At the HSE06+D3 level, NaIn2GaSe3 (Pnnm) shows an energy of formation of -0.7 eV per atom.
According to r²SCAN, from the Fermi surface, PbGe2Te4 (R-3m) has a mean plasma frequency in r2SCAN of 4.35 eV.